DFT-PBEsol run on polar orthorhombic ZrO2, niobium incorporated on the zirconium sublattice, 25% Nb substitution (remark: doubtful) finished: highest spin magnetic moment among all atomic sites = 0.623 μ_B
DFT-PBE run on FePd3 in Pmmm, (110) facet, 6.7 Å thick (remark: doubtful: differences from other cells or methods may come from unequal k-meshes, smearings or other settings) finished: highest spin magnetic moment among all atomic sites = 3.295 μ_B